crystal & space group & system & theory & remark & result \\
\hline
low-pressure BMg$_3$N$_3$ & - & -0.5% (11$\bar{2}$0) biaxial strain & vdW-DF2 & - & strain energy per atom 0.426 meV/atom; mean biaxial stress (tension positive) -0.963 GPa \\
ordered Sr$_{0.5}$Ca$_{0.5}$O & I4$_1$/amd, tetragonal & - & GGA-PBEsol & - & theoretical energy band gap 3.3 eV \\
LiTa$_2$ & P2$_1$/m, monoclinic & keeping the Ta$_2$Cu lattice & MACE-MPA-0 (machine-learned potential) & without LO-TO splitting & highest phonon wavenumber at q = 0 (without LO–TO splitting) 415 1/cm \\
Ga$_3$Rh$_2$Ru & P4/mmm, tetragonal & - & DFT-LDA & - & average DOS within approximately ±0.4 eV of the Fermi level 0.350 states/eV per atom \\
HgZn5Se6 & P3m1 & - & r2SCAN meta-GGA & - & conduction-band effective mass 0.10 m0 \\
kotulskite (PdTe) & P63/mmc & -0.75% uniaxial strain along [0001] & GGA-PBEsol & - & lowest Γ-point phonon frequency excluding acoustic modes (imaginary reported as negative) 73.79 1/cm \\
Ge$_4$Ti$_4$VZr$_3$ & I$\bar{4}$2m, tetragonal & - & PET-MAD-S 1.6 (machine-learned potential) & - & polycrystalline transverse sound velocity 2.298 km s⁻¹; elastic-constant Debye temperature T$_D$ 295.8 K \\
Cs$_2$Pd$_2$PtSe$_4$ & Fmmm, orthorhombic & +0.75% (010) biaxial strain & r2SCAN meta-GGA & - & maximum distance from Cs to its first-shell neighbors 4.386 Å; strain along the (010) plane normal -0.509 % \\
PtNi5Sn2 & I4/mmm & - & DFT-LDA & - & E$_f$ -0.3 eV per atom \\
beta-CuPd & - & (111) biaxial strain, ε$_∥$ = -1.5%, ε$_⊥$ = 0 & GGA-PBEsol & without LO-TO splitting & highest phonon wavenumber at q = 0 (without LO–TO splitting) 243 1/cm \\
CrMoIr8 & P4/m & - & r2SCAN meta-GGA & - & atomic volume 14 Å3/atom \\
ordered BeTe$_{0.75}$S$_{0.25}$ & Pm, monoclinic & - & HSE06+D3 & - & average bond length from Te to its 4 closest atoms 2.440 Å; average bond length from S to its 4 closest atoms 2.162 Å \\